Simulation summary

The reaction O-Hf(C5H5)(NMe2)2* + H2O → O-Hf(C5H5)(NMe2)(OH)* + HNMe2 (co-reactant's ligand exchange; following O-H* + HfCp(NMe2)3 → O-Hf(C5H5)(NMe2)2* + HNMe2; the grafted Hf is bonded to two O of the surface) on amorphous InGaZnO4 with 6.9 OH per nm² (1.16 nm² cell) was studied in r²SCAN+rVV10 (remark: one patch of a glass that a learned potential made), where its product-state bond length of the newly formed Hf–O bond equals 2.01 angstrom.
Within r2SCAN meta-GGA, the S$_\text{Ge}$–H$_\text{i}$ center in germanium (at the measured lattice, charge +1, C3v symmetry, local vibrational mode: the highest of 3, mainly a stretch of Ge-H) (remark: the cell may be too small) is found to have a proportion of the vibrational mode's kinetic energy localised on the hydrogen of the defect of 0.99 and an angular deviation from ⟨111⟩ of the motion of the hydrogen atom in the defect of 0 °.